BaZnGa2Al in I-4m2, -2% uniaxial strain along [001] / DFT (PBEsol) / volume: 21 Å³/atom